Calculated properties

Calculations on the (010) facet of monoclinic AlNbO4 (top layer AlNbO4, then AlNbO4) with r2SCAN yield a position of filled surface states above the valence band edge of 0.47 eV, a bulk CBM minus lowest unoccupied surface-state energy of 0.13 eV and a directionally averaged tensile surface stress of 1.6 N/m.
With r2SCAN, we obtain for the (10-10) facet of aluminum nitride AlN (top layer AlN, then AlN) a position of filled surface states above the valence band edge of 0.39 eV, a bulk CBM minus lowest unoccupied surface-state energy of 1.20 eV and a directionally averaged tensile surface stress of -1.9 N/m.
Calculations on the (001) facet of C2H4O6P2Sn2 in P21/c (top layer Sn, then O, HO, H, P, C, O and Sn) with r2SCAN+rVV10 yield a position of filled surface states above the valence band edge of 0.34 eV, a bulk CBM minus lowest unoccupied surface-state energy of 1.90 eV and a directionally averaged tensile surface stress of -0.2 N/m.
Calculations on the (0001) facet of SrSbAsO6 in P312 (top layer a half layer of Sr, then 3 O) with r2SCAN yield a position of filled surface states above the valence band edge of 0.27 eV and a directionally averaged tensile surface stress of -1.1 N/m.
With r2SCAN, we obtain for the (110) facet of SrAlO(BO3) in Pccn (top layer O, then O and Al) a position of filled surface states above the valence band edge of 0.50 eV and a directionally averaged tensile surface stress of 0.3 N/m.
Calculations on the (101) facet of Sr2PO3N in Pnma (top layer 2 O, then Sr) with r2SCAN yield a position of filled surface states above the valence band edge of 0.34 eV, a bulk CBM minus lowest unoccupied surface-state energy of 1.68 eV and a directionally averaged tensile surface stress of 1.0 N/m.
With r2SCAN+rVV10, we obtain for the (121) facet of calcium tin sulfide Ca2SnS4 in Pnma (top layer S, then 2 S) a position of filled surface states above the valence band edge of 0.85 eV, a bulk CBM minus lowest unoccupied surface-state energy of 0.11 eV and a directionally averaged tensile surface stress of 0.2 N/m.
With r2SCAN, we obtain for the (010) facet of Cu2C5NH4SCl in Pc (top layer Cl, then Cu and Cu) a position of filled surface states above the valence band edge of 0.11 eV and a directionally averaged tensile surface stress of 0.1 N/m.
Calculations on the (102) surface of MgCl2·H2O in Pnma (ending in half a plane of Cl over Cl) with r2SCAN+rVV10 yield a position of filled surface states above the valence band edge of 1.18 eV, a bulk CBM minus lowest unoccupied surface-state energy of 0.31 eV and a directionally averaged tensile surface stress of 0.2 N/m.
Calculations on the (10-1) surface of Ca2RhNbO6 in P21/c (ending in 2 O over O) with r2SCAN yield a position of filled surface states above the valence band edge of 0.21 eV, a bulk CBM minus lowest unoccupied surface-state energy of 0.42 eV and a directionally averaged tensile surface stress of 2.1 N/m.
With r2SCAN, we obtain for the (20-1) facet of KTeOF3 in P21 (top layer a half layer of F, then K, Te, a half layer of F and O2F2) a position of filled surface states above the valence band edge of 0.15 eV, a bulk CBM minus lowest unoccupied surface-state energy of 0.22 eV and a directionally averaged tensile surface stress of 0.0 N/m.
With r2SCAN, we obtain for the (100) facet of strontium tin sulfide Sr2SnS5 in P21212 (top layer a half layer of Sr2S2, then S) a position of filled surface states above the valence band edge of 0.28 eV, a bulk CBM minus lowest unoccupied surface-state energy of 0.17 eV and a directionally averaged tensile surface stress of 0.3 N/m.
With r2SCAN, we obtain for the (101) surface of Al2GeSe in I-42d (ending in half a plane of Al over Se) a position of filled surface states above the valence band edge of 0.55 eV, a bulk CBM minus lowest unoccupied surface-state energy of 0.53 eV and a directionally averaged tensile surface stress of 1.8 N/m.
Calculations on the (1-10) surface of Y3CuO6 in P-1 (ending in O over O and O) with r2SCAN yield a position of filled surface states above the valence band edge of 0.20 eV and a directionally averaged tensile surface stress of 1.5 N/m.
With r2SCAN, we obtain for the (010) surface of CuGa2O(SeO3)3 in Pmna (ending in half a plane of O over Se, Ga, 2 O, half a plane of O and O) a position of filled surface states above the valence band edge of 0.15 eV and a directionally averaged tensile surface stress of -0.6 N/m.
Calculations on the (010) surface of Ba(O2)2 in P21/c (ending in O over O and Ba) with r2SCAN yield a position of filled surface states above the valence band edge of 0.16 eV and a directionally averaged tensile surface stress of 0.4 N/m.
With r2SCAN, we obtain for the (0001) facet of CaSn(BO3)2 in R-3 (top layer a half layer of Ca, then BO3) a position of filled surface states above the valence band edge of 0.52 eV, a bulk CBM minus lowest unoccupied surface-state energy of 0.48 eV and a directionally averaged tensile surface stress of -2.1 N/m.
With r2SCAN, we obtain for the (100) facet of CoGeTe in Pbca (top layer Ge, then Te) a position of filled surface states above the valence band edge of 0.18 eV and a directionally averaged tensile surface stress of -0.4 N/m.
With r2SCAN, we obtain for the (110) facet of potassium niobium fluoride KNbF6 in P42/mcm (top layer F, then 2 F) a position of filled surface states above the valence band edge of 0.13 eV and a directionally averaged tensile surface stress of 0.3 N/m.
With r2SCAN, we obtain for the (001) surface of SrCuF4 in I4/mcm (ending in half a plane of Cu over 2 F) a position of filled surface states above the valence band edge of 0.49 eV and a directionally averaged tensile surface stress of -1.6 N/m.
With r2SCAN+rVV10, we obtain for the (100) facet of Ca3PI3 in I4132 (top layer Ca, then CaPI3) a position of filled surface states above the valence band edge of 0.22 eV and a directionally averaged tensile surface stress of 0.5 N/m.
Calculations on the (100) surface of ZrGeO4 in I41/amd (ending in O over ZrGeO2) with r2SCAN yield a position of filled surface states above the valence band edge of 0.56 eV, a bulk CBM minus lowest unoccupied surface-state energy of 0.29 eV and a directionally averaged tensile surface stress of 2.9 N/m.
With r2SCAN, we obtain for the (0001) facet of indium iridium oxide In6IrO12 in R-3 (top layer 3 O, then 3 O and 3 In) a position of filled surface states above the valence band edge of 0.11 eV and a directionally averaged tensile surface stress of 2.9 N/m.
With r2SCAN, we obtain for the (100) surface of GdScO3 in Pnma (ending in 2 O over GdO) a position of filled surface states above the valence band edge of 0.34 eV, a bulk CBM minus lowest unoccupied surface-state energy of 0.50 eV and a directionally averaged tensile surface stress of 0.7 N/m.
With r2SCAN, we obtain for the (100) facet of BaCa2Si3O9 in P-1 (top layer O, then O and O) a position of filled surface states above the valence band edge of 0.10 eV, a bulk CBM minus lowest unoccupied surface-state energy of 0.33 eV and a directionally averaged tensile surface stress of 1.5 N/m.
Calculations on the (111) facet of K2(H6TeO6)(SeO4) in C2/c (top layer KH2, then K) with r2SCAN yield a position of filled surface states above the valence band edge of 0.18 eV and a directionally averaged tensile surface stress of 0.2 N/m.
Calculations on the (010) facet of cadmium antimonide CdSb2 in Pna21 (top layer Sb, then Cd) with r2SCAN+rVV10 yield a position of filled surface states above the valence band edge of 0.17 eV and a directionally averaged tensile surface stress of 0.5 N/m.
With r2SCAN, we obtain for the (010) facet of aluminum selenide Al2Se3 in Cc (top layer AlSe3, then Al) a position of filled surface states above the valence band edge of 0.22 eV and a directionally averaged tensile surface stress of 0.1 N/m.
With r2SCAN, we obtain for the (001) facet of lithium barium copper oxide LiBa2Cu3O6 in Fmmm (top layer a half layer of Ba, then 2 O) a position of filled surface states above the valence band edge of 0.13 eV, a bulk CBM minus lowest unoccupied surface-state energy of 0.20 eV and a directionally averaged tensile surface stress of -0.1 N/m.
Calculations on the (110) facet of defect chalcopyrite ZnAl2Se4 (top layer a half layer of AlSe2, then ZnAlSe2) with r2SCAN yield a position of filled surface states above the valence band edge of 1.01 eV, a bulk CBM minus lowest unoccupied surface-state energy of 0.12 eV and a directionally averaged tensile surface stress of 0.4 N/m.
With r2SCAN, we obtain for the (10-10) facet of Ba5Er2Al2ZrO13 in P63/mmc (top layer Al2O (out of Ba3Er2Al2O3), then a half layer of O, Ba3Er2O2 (out of Ba3Er2Al2O3) and 4 O) (remark: 4f levels left out) a position of filled surface states above the valence band edge of 0.36 eV, a bulk CBM minus lowest unoccupied surface-state energy of 0.63 eV and a directionally averaged tensile surface stress of 0.8 N/m.
Calculations on the (10-10) surface of Cs2NaC6N9 in P63/m (ending in N over Cs2C2N2) with r2SCAN yield a position of filled surface states above the valence band edge of 0.20 eV and a directionally averaged tensile surface stress of 0.0 N/m.